DFT results

a slab model of the orthorhombic Pca21 ZrO2 (011) surface (free-standing, 4 cation layers) (polar axis ∥ c, 1×2 cell (76 Å²), 1 O²⁻ per cell adsorbed on the (+) face and as many removed from the (−) face, signs from as-cut P) was studied in r2SCAN+rVV10 (remark: not checked against measurements; the film left that phase as it relaxed, and what it became depends on the search), where its surface excess stress per side of the slab, parallel to the 5.27 Å cell axis (negative if compressive) equals -2.19 N/m, its excess stress per surface transverse to the 5.27 Å cell edge (positive values tensile) equals 3.00 N/m and its unsigned excess shear stress τ per film face along the cell's 5.27 Å side equals 0.23 N/m.